Calculated properties

crystal; space group; system; expt.; theory; electron affinity (EA) [eV]
6H-ZnS; P63mc; (10-10) surface, 4.4 Å film; ZnS (phase not stated): electron affinity = 3.9 eV (300 K); DFT-PBE; 4.22
Pb3CdTe4; C2/m; (100) surface, 7.3 Å film; -; DFT-r2SCAN; 3.75